ZrRuNiSi2 [I-4m2] | HISS | calculated band gap 0.00 eV
CdHg2ZnTe4 [P-4m2] | HSE | lowest optical phonon at the zone centre (negative if imaginary) 25.39 cm⁻¹
Ag2LiRhH6 [Fm-3m] | GGA-PBEsol | mean electron mass 0.74 electron masses
Ge2SSeTe2 [Pm] | rVV10 | energy of formation -0.10 eV per atom
Hf2ZrTi3N6 [C2/m], +1.6% uniaxial strain along [100] | DFT-LDA | density of states within about 0.4 eV of the Fermi level 0.397 states/eV per atom | energy relative to the unstrained cell 3.241 meV/atom | uniaxial stress, positive in tension 6.374 GPa
Ba2InO3Cl [P4/nmm] | r2SCAN+D3(BJ) | lowest optical phonon at the zone centre (negative if imaginary) 40.62 cm⁻¹ | mean electronic relative permittivity 3.834 | long-wavelength refractive index (mean over directions) 1.958 | birefringence (extraordinary less ordinary index) -0.015
MgIr2Ga [P4/mmm] | GGA-PBEsol (remark: without LO-TO splitting) | top optical phonon 356 cm⁻¹
SrW2O6 [C2/m], -1% biaxial strain in the (001) plane | BLYP | energy relative to the unstrained cell 2.410 meV/atom | mean in-plane stress, positive in tension -2.589 GPa
KZn2BO3Br2 [R32] | r2SCAN+D3(BJ) | mean electron mass 0.44 electron masses
Co2In2Ge [P-3m1] | r²SCAN | lowest optical phonon at the zone centre (negative if imaginary) 133.9 cm⁻¹
AlGa3Te6 [P1] | B3LYP | calculated smallest direct gap 1.674 eV | shear modulus (Hill average) 14.95 GPa | Young's modulus (Hill average) 35.93 GPa | Poisson's ratio (Hill average) 0.202 | longitudinal speed of sound in a polycrystal 2.903 km/s | transverse speed of sound in a polycrystal 1.774 km/s
ZrSn2S3Se3 [P3m1], -0.75% uniaxial strain along [11-20] | rVV10 | calculated smallest direct gap 0.933 eV
Ba5SrS2Se4 [C2/m] | GGA-PBEsol | longitudinal speed of sound in a polycrystal 3.955 km/s | transverse speed of sound in a polycrystal 2.255 km/s | elastic Debye temperature 232.4 K
NiC2N2S2 [P-1] | rVV10 | net moment 0.00 μB per atom
W2Nb2Ge3Si5 [P4mm] | SevenNet-l3i5 (machine-learned potential) | bulk modulus 199 GPa
Pd2Ag2Al [I4/mmm], +4.5% shear strain between [100] and [001] | optB88-vdW | density of states within about 0.2 eV of the Fermi level 0.277 states/eV per atom | energy relative to the unstrained cell 5.471 meV/atom | shear stress 2.491 GPa
Cu3SbTe4 [I-42m] | r2SCAN+D3(BJ) | volume 27.3 Å³ per atom
Cd3ZnSe4 [P-43m] | HSE | calculated smallest direct gap 1.696 eV
CaAl2C2 [P-3m1], -3.6% biaxial strain in the (0001) plane | MACE-MPA-0 (machine-learned potential) | energy relative to the unstrained cell 38.67 meV/atom | mean in-plane stress, positive in tension -14.21 GPa
Ni2CuSi [I4/mmm] | HSE (remark: without LO-TO splitting) | top optical phonon 300 cm⁻¹
InAu2Bi [P1] | r²SCAN (remark: doubtful: the cell's symmetry or starting geometry may have kept it from a lower structure) | density of states within about 0.4 eV of the Fermi level 0.373 states/eV per atom | highest zone-centre vibration of the computed cell 116.2 cm⁻¹
Pb3STeSe [Cmcm] | r²SCAN | volume 30.5 Å³ per atom
Ba3NbSn2O9 [P-3m1] | r²SCAN (remark: without LO-TO splitting) | top optical phonon 638 cm⁻¹
LiZnGe [F-43m] | r²SCAN | density of states within about 0.2 eV of the Fermi level 0.342 states/eV per atom | mean Fermi velocity 11.14 10⁵ m/s | Drude plasma energy (mean over directions) 8.430 eV | resistivity times mean free path, ρλ (mean over directions) 7.867 10⁻¹⁶ Ω m²